Calculations on a freestanding sheet of GeSe (biaxial in-plane strain ε = +1.6%) with PBE yield an E_vac − E_CBM of 3.69 eV.